According to PBEsol, MnPd2Ni6 (space group C2/m, monoclinic) has a net moment of 0.88 μB/atom. According to LDA (VWN), Co6PdNi (space group Pmm2) has a net moment of 1.35 μB/atom. At the WC level, CrIr2Ge (space group Fm-3m, cubic) shows a net moment of 0.99 μB/atom. At the PBEsol level, Sc3CoCu2 (space group P4/mmm, tetragonal) (in the Sc3CoAu2 lattice) shows a net moment of 0.08 μB/atom. At the r²SCAN+SOC level, TiCrPd4 (space group C2/m) (remark: not the ground state) shows a net moment of 0.50 μB/atom. According to r²SCAN50, MoSbF6 (space group R-3) has a net moment of 0.38 μB/atom. At the PBEsol level, CrFe2Ru (space group I4/mmm) (remark: doubtful) shows a net moment of 0.31 μB/atom. According to r2SCAN, MoCu3S4 (space group Imm2) has a net moment of 0.06 μB/atom. At the HSE06 level, Ce2Pt4ZnSn3 (space group P-4m2, tetragonal) shows a net moment of 0.22 μB/atom. At the BEEF-vdW level, Ti3Ru (space group Fm-3m) (at 10 GPa) shows a net moment of 0.37 μB/atom. At the BEEF-vdW level, MnRuZnGa (space group F-43m, cubic) (parallel magnetic moments) shows a net moment of 0.83 μB/atom. According to MS1, Ti2VCr2N5 (space group R3m, rhombohedral) has a net moment of 0.58 μB/atom.